DFT results

PBEsol gives MgGeAs2 (R-3m) a formation energy of -0.11 eV per atom.
PBEsol gives TiMoC (R3m) a formation energy of -0.47 eV per atom.
r2SCAN predicts that Mo3TiN4 (Pm-3m) has a formation energy of -0.57 eV per atom.
PBEsol gives rutile RuO2 a formation energy of -1.11 eV per atom. Experiment gives RuO2 (P42/mnm) a formation enthalpy of -72.8 kcal/mol, or -1.05 eV/atom (298 K).
LDA gives In2PAs (P-4m2) a formation energy of -0.22 eV per atom.
MACE-MPA-0 (machine-learned potential) gives WVC2 (R3m) a formation energy of 0.17 eV per atom.
PBE gives WSi2C3 (P3m1) (remark: doubtful: it includes the strain energy of another functional's geometry) a formation energy of 0.11 eV per atom.
r2SCAN gives HfMoSi (P3m1) a formation energy of -0.08 eV per atom.
rSCAN gives wurtzite ZnSe (P63mc) a formation energy of -0.85 eV per atom. In the lab, ZnSe (F-43m) shows a formation enthalpy of -163 kJ/mol (298 K).
PBEsol predicts that ZrIr3 (P63/mmc) has a formation energy of -0.67 eV per atom.
r2SCAN gives ZrMoC2 (P-6m2) a formation energy of -0.50 eV per atom.
r2SCAN+rVV10 gives InBP2 (P3m1) (remark: doubtful: it includes the strain energy of another functional's geometry) a formation energy of 0.08 eV per atom.
PBEsol predicts that calcite-type NaNO3 has a formation energy of -1.06 eV per atom. Experiment gives it a formation enthalpy of -467.85 kJ/mol (298 K).
PBEsol predicts that AgRu3 (I4/mmm) has a formation energy of 0.54 eV per atom.
r2SCAN predicts that Li3Cu (Pm-3m) (remark: doubtful: it includes the strain energy of another functional's geometry) has a formation energy of 0.08 eV per atom.
LDA predicts that TaCo2Al (P4/mmm) has a formation energy of -0.43 eV per atom.
r2SCAN+D3(BJ)-ATM predicts that Hf2CN (R3m) (remark: doubtful: it includes the strain energy of another functional's geometry) has a formation energy of -1.15 eV per atom.
r2SCAN gives TiWRuAl (F-43m) a formation energy of -0.18 eV per atom.
PBE gives Ca4SO3 (Pm-3m) a formation energy of -2.54 eV per atom.
r2SCAN gives MoWC2 (P-3m1) a formation energy of -0.02 eV per atom.
PBEsol predicts that antiperovskite Sc3InC (Pm-3m) has a formation energy of -0.73 eV per atom.
PBE gives Ga2AlP3 (P3m1) a formation energy of -0.49 eV per atom.
LDA predicts that Ru3Rh (P-6m2) (remark: doubtful: it includes the strain energy of another functional's geometry) has a formation energy of 0.00 eV per atom.
PBE gives TaAlRu2 (P4/mmm) a formation energy of -0.66 eV per atom.